TiMo2Mn in F-43m, No. 216, at the lattice parameters of WMo2Mn
functional: DFT (r2SCAN)
near-Fermi-level density of states (DOS, window half-width ≈ 0.2 eV): 0.756 states/eV per atom
Fermi velocity averaged over the Fermi surface: 3.924 10⁵ m/s

Rb3ScAl2Sb3H3 in R3
functional: hybrid DFT (HSE06)
ΔEf: -0.46 eV/atom

Zr3Ta6BC2 in C2/m
functional: hybrid DFT (HSE06)
near-Fermi-level density of states (DOS, window half-width ≈ 0.4 eV): 0.404 states/eV per atom
frequency of the highest optical mode at Γ in the computed cell: 756.8 cm⁻¹

Zr2TiSe6 in C2/m, No. 12
functional: HISS
remark: doubtful
computed energy band gap: 0.98 eV

Ca2Zr2PbGeO10 in P1, No. 1
functional: DFT (PBEsol)
V/N: 13.5 Å³/atom

Ti2Pt2InBi in I-42d, No. 122
functional: DFT (r2SCAN)
V/N: 20.5 Å³/atom

Rb2CaCl2I2 in I4/mmm, No. 139
functional: DFT (LDA)
remark: doubtful: it includes the strain energy of another functional's geometry
ΔEf: -2.14 eV/atom

Sr2IrO3 in Immm, No. 71
functional: DFT (PBEsol)
V/N: 14.8 Å³/atom